Computed values

MnAu3 (Pm-3m) / SevenNet-l3i5 (machine-learned potential) (remark: not the ground state) / volume per atom 16.8 Å³/atom
Ba2ZnSeO6 (Fm-3m) / PBEsol+D3(BJ) / volume per atom 12.3 Å³/atom
rhombohedral CrBiTe2 (No. 166), at 1.5 GPa / r²SCAN / volume per atom 29.1 Å³/atom
CuZnP2O7 (C2) / GGA-PBEsol / volume per atom 10.9 Å³/atom
Ga3BN2P2 (P3m1) / r²SCAN / volume per atom 14.2 Å³/atom
Ga3Y4BN8 (P3m1) / PET-OMat-S (machine-learned potential) / volume per atom 14.5 Å³/atom
tetragonal FeCo2InN (No. 123) / OFR2 (remark: doubtful) / volume per atom 11.2 Å³/atom
rhombohedral In3Al2P3As2 (No. 160), at 4 GPa / PET-OMat-S (machine-learned potential) / volume per atom 23.8 Å³/atom
hexagonal Sc3P2Bi (No. 194), -3% uniaxial strain along [0001] / GGA-PBEsol / volume per atom 20.2 Å³/atom
rhombohedral Ge4SSe2Te (No. 160) / HSE06 / volume per atom 23.7 Å³/atom
monoclinic HfZrSeO5 (No. 6) / rev-vdW-DF2 / volume per atom 13.4 Å³/atom
Sc4CdCu2Zn (R-3m), -1.5% biaxial strain in the (0001) plane / HSEsol+SOC / volume per atom 18.0 Å³/atom
monoclinic Y4Li4Se3STe4 (No. 6) / HSE06 / volume per atom 26.1 Å³/atom
tetragonal Cs2CAs2 (No. 139) / WC / volume per atom 52.3 Å³/atom
SrGeBr6 (Fm-3m) / r²SCAN-L / volume per atom 41.6 Å³/atom
orthorhombic PdNiCuSb (No. 47) / N12 / volume per atom 14.2 Å³/atom